Simulation summary

PBEsol+DMFT gives neutral V_{Cr} (site 2 of 2) in Mo₅Cr₃N₈ in Pmm2 (32 atoms per supercell) a largest long-lived d-shell local moment in the paramagnetic state of 1.024 μ_B and a largest instantaneous d-shell magnetic moment of 2.132 μ_B. PBEsol+DMFT gives neutral Co_{Ga} in TaRuCoGa in F4̄3m (32 atoms per supercell) a largest long-lived d-shell local moment in the paramagnetic state of 0.927 μ_B and a largest instantaneous d-shell magnetic moment of 1.651 μ_B. PBEsol+DMFT gives a vanadium-on-Ta substitution in TaWSSe₃ in P6̄m2 (1 in every 6 substituted) a largest long-lived d-shell local moment in the paramagnetic state of 1.339 μ_B and a largest instantaneous d-shell magnetic moment of 2.137 μ_B. PBEsol+DMFT gives neutral V_{Cl} in K₄MnCl₆ in Im3̄m (44 atoms per supercell) a largest long-lived d-shell local moment in the paramagnetic state of 4.875 μ_B and a largest instantaneous d-shell magnetic moment of 4.888 μ_B. PBEsol+DMFT gives Mo substituting for Cu in CuBC4N4 in P-43m (1 in 4) a largest long-lived d-shell local moment in the paramagnetic state of 0.547 μ_B and a largest instantaneous d-shell magnetic moment of 1.502 μ_B. PBEsol+DMFT predicts that La_{Y} in YMnNi₄ in F4̄3m (1 in every 4 substituted) has a largest long-lived d-shell local moment in the paramagnetic state of 3.880 μ_B and a largest instantaneous d-shell magnetic moment of 3.973 μ_B. PBEsol+DMFT predicts that Ga_{Sn} in TaFe₂Sn in Fm3̄m (1 in every 8 substituted) (remark: not the ground state) has a largest long-lived d-shell local moment in the paramagnetic state of 0.863 μ_B and a largest instantaneous d-shell magnetic moment of 1.851 μ_B. PBEsol+DMFT predicts that LaFe₂Si in R3m has a largest long-lived d-shell local moment in the paramagnetic state of 1.334 μ_B and a largest instantaneous d-shell magnetic moment of 2.154 μ_B. PBEsol+DMFT predicts that Mg_{Mn} (next to 4 Ge and 4 Mn) in inverse Heusler Mn₂CoGe in F4̄3m (1 in every 16 substituted) has a largest long-lived d-shell local moment in the paramagnetic state of 3.014 μ_B and a largest instantaneous d-shell magnetic moment of 3.272 μ_B. PBEsol+DMFT predicts that a MoPt₃(110) slab in Pmmm (4.5 Å thick layer) has a largest long-lived d-shell local moment in the paramagnetic state of 0.166 μ_B, a largest instantaneous d-shell magnetic moment of 1.814 μ_B and a QP mass enhancement of 1.062. PBEsol+DMFT gives a Sc₅Ru₄In(101) slab in P4/mmm (9.4 Å thick layer) a largest long-lived d-shell local moment in the paramagnetic state of 0.238 μ_B, a largest instantaneous d-shell magnetic moment of 1.479 μ_B and a QP mass enhancement of 1.111. PBEsol+DMFT gives the (110) surface of RuCoCuAl in F-43m (4.1 Å film) a largest long-lived d-shell local moment in the paramagnetic state of 1.240 μ_B, a largest instantaneous d-shell magnetic moment of 1.705 μ_B and a QP mass enhancement of 2.801.